First-principles data

compound & system & theory & remark & result \\
\hline
amorphous InZnO_x (In/Zn = 5/1) & O atom (bonded to 4 In; 2.78 Å from the defect) at an O vacancy holding one H (charge +1; as H on metal; the missing O was bonded to 4 In; nearest metals In at 2.0 Å, In at 2.4 Å, In at 2.5 Å, In at 2.7 Å and Zn at 3.1 Å) & DFT (r2SCAN) & such values missed their lab check; a learned potential made the glass & electric quadrupole coupling constant C_Q of the O-17 nucleus 2.51 MHz; electric-field-gradient (EFG) asymmetry η 0.05 \\
amorphous phase of In-Ga-Zn-O with 1:4:1 cation stoichiometry & O atom (bonded to 2 In and 1 Ga; to 2 In, 1 Ga and 1 Zn without the defect; 3.99 Å from the defect) at interstitial H (charge -1; as H on metal; nearest metals Ga at 1.7 Å, Zn at 1.8 Å, Ga at 2.8 Å, Ga at 3.0 Å and Ga at 3.1 Å) & LAK on r2SCAN geometries & such values missed their lab check; a learned potential made the glass; usually not the lowest form at this charge & electric quadrupole coupling constant C_Q of the O-17 nucleus 4.38 MHz \\
amorphous phase of In-Ga-Zn-O with 2:1:3 cation stoichiometry & O atom (bonded to 2 Ga and 1 Zn; to 1 Ga and 2 Zn without the defect; 2.78 Å from the defect) at an O vacancy with one H 2.2 Å away (charge -1; as H on metal; the missing O was bonded to 1 Ga and 2 Zn; the metals nearest to the vacant site are In at 1.6 Å, In at 1.8 Å, Ga at 2.5 Å, Zn at 2.6 Å and Zn at 3.2 Å) & LAK on r2SCAN geometries & such values missed their lab check; a learned potential made the glass; the structure isn't a minimum in HSE06; metals trap two of the electrons, and in HSE06 such forms are almost never as stable as charge +1; includes a lasting rearrangement of the glass & electric quadrupole coupling constant C_Q of the O-17 nucleus 4.96 MHz \\
amorphous phase of In-Ga-Zn-O with 10:1:1 cation stoichiometry & O atom (bonded to 3 In and 1 Zn; 3.36 Å from the defect) at an O vacancy holding one H (charge +1; as H on metal; the missing O was bonded to 4 In; nearest metals In at 2.0 Å, In at 2.5 Å, In at 2.6 Å, In at 3.4 Å and In at 4.2 Å) & LAK on r2SCAN geometries & such values missed their lab check; a learned potential made the glass & electric quadrupole coupling constant C_Q of the O-17 nucleus 2.64 MHz \\
amorphous InZnO_x (In/Zn = 1/2) & O atom (bonded to 2 In and 2 Zn; 3.26 Å from the defect) at an O vacancy holding two H (charge 0; as two H on metals; the missing O was bonded to 2 In and 1 Zn; nearest metals Zn at 1.8 Å, In at 1.9 Å, In at 2.4 Å, In at 3.1 Å and Zn at 3.6 Å) & DFT (r2SCAN) & such values missed their lab check; a learned potential made the glass & electric quadrupole coupling constant C_Q of the O-17 nucleus 1.20 MHz; electric-field-gradient (EFG) asymmetry η 0.58 \\
amorphous phase of In-Ga-Zn-O with 2:3:1 cation stoichiometry & O atom (bonded to 3 Ga; 2.59 Å from the defect) at an O vacancy holding one H (charge +1; as H on metal; the missing O was bonded to 2 In and 2 Ga; nearest metals In at 2.1 Å, Ga at 2.2 Å, Ga at 2.4 Å, In at 2.5 Å and Zn at 2.9 Å) & HSE06 on r2SCAN geometries & such values missed their lab check; a learned potential made the glass & electric quadrupole coupling constant C_Q of the O-17 nucleus 5.55 MHz \\
amorphous GaZnO_x (Ga/Zn = 1/5) & O atom (bonded to 1 Ga and 2 Zn; 2.83 Å from the defect) at an O vacancy holding one H (charge -1; as H on metal; the missing O was bonded to 4 Zn; nearest metals Zn at 1.9 Å, Zn at 2.0 Å, Zn at 2.1 Å, Zn at 2.2 Å and Zn at 3.4 Å) & HSE06 on r2SCAN geometries & such values missed their lab check; a learned potential made the glass; it may ionize in a larger cell; metals trap two of the electrons, and in HSE06 such forms are almost never as stable as charge +1 & electric quadrupole coupling constant C_Q of the O-17 nucleus 4.71 MHz \\
amorphous GaZnO_x (Ga/Zn = 5/1) & O atom (bonded to 3 Ga; 3.34 Å from the defect) at interstitial H (charge +1; as a hydroxyl; nearest metals Ga at 2.4 Å, Zn at 2.5 Å, Zn at 2.5 Å, Ga at 2.6 Å and Ga at 2.8 Å) & LAK on r2SCAN geometries & such values missed their lab check; a learned potential made the glass & electric quadrupole coupling constant C_Q of the O-17 nucleus 3.22 MHz \\
amorphous In-Ga-Zn oxide (In:Ga:Zn = 1:1:4) & O atom (bonded to 1 In, 1 Ga and 1 Zn; 3.11 Å from the defect) at interstitial H (charge -1; as H on metal; nearest metals Zn at 1.6 Å, Zn at 1.7 Å, Ga at 3.0 Å, Ga at 3.1 Å and Zn at 3.6 Å) & DFT (r2SCAN) & such values missed their lab check; a learned potential made the glass; usually not the lowest form at this charge & electric quadrupole coupling constant C_Q of the O-17 nucleus 5.70 MHz; electric-field-gradient (EFG) asymmetry η 0.52 \\
amorphous In-Ga oxide (In:Ga = 1:5) & O atom (bonded to 3 Ga; 3.91 Å from the defect) at interstitial H (charge +1; as a hydroxyl; nearest metals Ga at 2.4 Å, In at 2.6 Å, Ga at 2.7 Å, Ga at 2.9 Å and Ga at 3.0 Å) & DFT (r2SCAN) & such values missed their lab check; a learned potential made the glass & electric quadrupole coupling constant C_Q of the O-17 nucleus 6.43 MHz; electric-field-gradient (EFG) asymmetry η 0.32 \\
amorphous GaZnO_x (Ga/Zn = 2/1) & O atom (bonded to 1 Ga and 2 Zn at 1.82 to 1.95 Å), defect-free, quenched sample 8 & r2SCAN with semicore states & such values missed their lab check; a learned potential made the glass & electric quadrupole coupling constant C_Q of the O-17 nucleus 4.91 MHz \\
In$_2$O$_3$ in the amorphous phase & O atom (bonded to 4 In at 2.06 to 2.33 Å), defect-free, quenched sample 6 & LAK on r2SCAN geometries & such values missed their lab check; a learned potential made the glass & electric quadrupole coupling constant C_Q of the O-17 nucleus -2.22 MHz \\